{"compound": "monoclinic Ac₄Se₂TeSH₄", "space_group": "C2/m, no. 12", "method": "DFT-HSE06", "energy of mixing from Ac2SeTeH2 and Ac2SeSH2 in the P-3m1 structure [meV/atom]": 25.40}